Computed values

DFT-PBEsol gives monoclinic KYbSi$_{2}$O$_{6}$ in C2/c, monoclinic a Hubbard-I f-to-conduction-band excitation energy of 8.0 eV.

DFT-r2SCAN predicts that HfNiSi in Pnma has a ρ$_{calc}$ of 10.18 g cm⁻³, a formation energy with respect to competing phases of -44 meV per atom, an E$_{coh}$ of 6.14 eV/atom and an electronic DOS g(E$_{F}$) of 0.12 per eV per atom.